A Fe-for-Sr substitution (Fe_Sr) in cubic strontium titanium trioxide was studied in DD-RSH-CAM (remark: this method missed its lab check), where its maximum stable charge state equals 2 e and its minimum stable charge state equals -2 e.
Within hybrid DFT (HSE06), a B-for-Sb substitution (B_Sb) in gallium(III) antimonide (remark: a further charge may be stable) is found to have a maximum stable charge state of 0.00 e and a minimum stable charge state of -2 e.
Within hybrid DFT (HSE06), a Br-for-Se substitution (Br_Se) in AsGeSe [Pnna, no. 52] (remark: a further charge may be stable; this method missed its lab check) is found to have a maximum stable charge state of 1 e and a minimum stable charge state of -1 e.
A Cu interstitial defect (Cu_i) in anatase titanium(IV) oxide [I41/amd, no. 141] was studied in hybrid DFT (HSE06) (remark: a further charge may be stable; a lower state may be missing; this method missed its lab check), where its maximum stable charge state equals 3 e and its minimum stable charge state equals 0.00 e.